* monoclinic ordered Mo0.75W0.25TeSe (space group No. 6): r2SCAN+D3(BJ) formation enthalpy -0.47 eV per atom
* orthorhombic GaLa3Mg2 (space group No. 65): DFT (PBEsol) mean atomic volume 28.2 Å³ per atom